Formula, Symmetry, System, Theory, Remark, Result
C1 Ge1 Si2, #35, "uniaxial strain ∥ [001]: +3%, transverse dimensions constant", r2SCAN, -, DOS within ~0.4 eV of EF 0.044 states/eV per atom; strain-induced change in total energy 8.974 meV/atom; uniaxial stress (tension positive) 6.399 GPa
Al7 Cu4 Ir1, #35, pressurized to 16 GPa, SCAN, -, DOS within ~0.4 eV of EF 0.283 states/eV per atom
V2Zr3S3Se7, P3m1, -, r2SCAN+D3(BJ), -, DOS within ~0.4 eV of EF 0.389 states/eV per atom; near-EF spin polarization 73.34 %; largest single-site spin moment (m_max) 1.490 Bohr magnetons
Ni3Pd3Sn2, P21/m, -, r2SCAN, -, DOS within ~0.4 eV of EF 0.657 states/eV per atom
Hf2 Nb1 S8 Sn1, #10, "ε_[001] = +1%, uniaxial", optB88-vdW, -, DOS within ~0.4 eV of EF 0.279 states/eV per atom
IrC4N2H4Br2, #65, -, r2SCAN+rVV10, "doubtful: a missing or small moment may come from starting with too little spin, or none", DOS within ~0.4 eV of EF 0.233 states/eV per atom
Al12 Co1 Ni1, #2, "uniaxial strain ∥ [001]: +2.4%, transverse dimensions constant", PBEsol, -, DOS within ~0.4 eV of EF 0.408 states/eV per atom; strain-induced change in total energy 3.287 meV/atom; uniaxial stress (tension positive) 2.717 GPa
Co4 Ge1 Mn3, #65, -, r2SCAN, -, DOS within ~0.4 eV of EF 0.662 states/eV per atom; near-EF spin polarization 40.06 %; largest single-site spin moment (m_max) 3.277 Bohr magnetons; E − E(I4/mmm ordering) 26.96 meV/atom
Ni5 Si2, #15, constrained to the Pd5Si2 lattice, r2SCAN, -, DOS within ~0.4 eV of EF 0.767 states/eV per atom
nickel monophosphide, #63, -, SG4, -, DOS within ~0.4 eV of EF 0.477 states/eV per atom
Ba2 O8 Os3, #12, -, PBEsol, -, DOS within ~0.4 eV of EF 0.598 states/eV per atom
Hf3 S2 Se1 Ta1 Te5, #6, -, r2SCAN, -, DOS within ~0.4 eV of EF 0.364 states/eV per atom
S6 Se2 Ti1 W3, #166, -, LDA, -, DOS within ~0.4 eV of EF 0.565 states/eV per atom
VAg5, P2/m, at 3 GPa, r2SCAN, -, DOS within ~0.4 eV of EF 0.454 states/eV per atom; largest single-site spin moment (m_max) 2.739 Bohr magnetons
Ba1 Ca1 Cu8 P4, #12, (100)-plane biaxial strain: +0.75%, HSE06, -, DOS within ~0.4 eV of EF 0.242 states/eV per atom
S1 Se3 V2, #31, constrained to the Sn2SSe3 lattice, LDA, -, DOS within ~0.4 eV of EF 0.897 states/eV per atom; near-EF spin polarization 65.31 %; largest single-site spin moment (m_max) 1.355 Bohr magnetons